First-principles data

When the reaction MoCl5* + H* → MoCl4* + HCl* on Mo(321) precovered with 10.8 H per nm² (1.11 nm² cell) is calculated with harmonic transition-state theory on RPBE//rev-vdW-DF2 (remark: the layer rearranges into a higher form than its reference, and a lower one may exist; it may split as it lands; only an estimate, as no saddle converged; may be too fast, as any rise to the separated fragments isn't counted), the log10 of the forward rate coefficient in s⁻¹ per surface site at 200 °C, for unit coverages of the reactants is -0.4, the log10 of the forward rate coefficient in s⁻¹ per surface site at 300 °C, for unit coverages of the reactants is 2.4 and the log10 of the forward rate coefficient in s⁻¹ per surface site at 400 °C, for unit coverages of the reactants is 4.4.